DFT results

MnFeAl2 (Fm-3m); rev-vdW-DF2+SOC; mean density of states in a window of roughly ±0.2 eV centred on EF: 1.183 states/eV per atom; max. atomic spin moment ms: 2.063 μB; highest atom-resolved orbital moment mL in absolute value: 0.059 μB
rhombohedral BaAgF6 (R-3m, rhombohedral), (11-20) surface, 3.8 Å film; DFT-PBEsol; mean density of states in a window of roughly ±0.2 eV centred on EF: 0.277 states/eV per atom